DFT results

| compound | case | theory | remark | substitutional-solute segregation energy to the WSi2 fracture surface from bulk WSi2 (negative for favorable segregation) [eV] |
|---|---|---|---|---|
| substitutional P on Si sites at the WSi2(110)/TaN(0001) interface (tetragonal WSi2, Ta-terminated WC-type TaN) | areal solute density 1/0.71 nm⁻², commensurate 4:9 surface cells, θ = 0.2°, ε(TaN) = 3.1%, 2.3% | DFT (r2SCAN) | not checked against measurements; an idealized interface, with no sites tried inside the TaN; the host has moments that may be an artifact; the conductor would break within itself first | -0.64 |
| Ru substituting for Si at the coincidence interface of tetragonal WSi2(110) with Si-terminated 3C-SiC(111) | one solute atom per 0.71 nm², matched at 4:9 surface cells, rotated by 0.2°, SiC strained by -1.7% and -2.5% | DFT (r2SCAN) | not checked against measurements; an idealized interface, with no sites tried inside the SiC | -3.51 |